Calculated properties

Task: estimate the r2SCAN result for the (101̄2) surface plane of trigonal Nb2 O9 V4 in P3̄c1, no. 165.
Answer: surface energy γ 1.63 J m⁻²

Q: What does r²SCAN+rVV10 give for triclinic La1 O5 W1 in P1, no. 1?
A: The mean atomic volume is 12.7 A^3/atom.